compound & system & method & remark & E$_a$ for permeation (highest transition state on the easiest route through the glass vs. the free gas) [eV] & migration barrier from the lowest-energy site to the highest saddle point on the most favorable path through the glass [eV] & ΔZPE (permeation barrier) [eV] \\
\hline
SiO$_2$ (amorphous, ordinary density, from bond switching) & one H2O molecule, at one supercell's bottleneck, ringed by 8 Si and 8 O atoms and centred 2.4 Å from the nearest atom of the empty host, with a closest H–O contact of 1.85 Å & r²SCAN+rVV10 & not checked against measurements; the glass is a bond-switching model & -0.03 & 0.53 & 0.09 \\